{"formula": "CSi9", "sg": "R3m", "xc": "rev-vdW-DF2", "remark": "doubtful: it includes the strain energy of another functional's geometry", "formation energy per atom [eV/atom]": 0.2}
{"formula": "LaLu3Ag4O4", "sg": "I4mm", "xc": "rev-vdW-DF2", "remark": "doubtful: it includes the strain energy of another functional's geometry", "formation energy per atom [eV/atom]": -2.1}